Computed values

BiGeY (Cmcm); r²SCAN+rVV10; electrons per atom (filled shells, Bi 6s): 1.7; band centre from the Fermi level (filled shells, Bi 6s): -11.19 eV; electrons per atom (filled shells, Bi 6p): 3.3; band centre from the Fermi level (filled shells, Bi 6p): -3.16 eV
VZn2 intermetallic (I4/mmm); r²SCAN; volume: 13.8 Å³/atom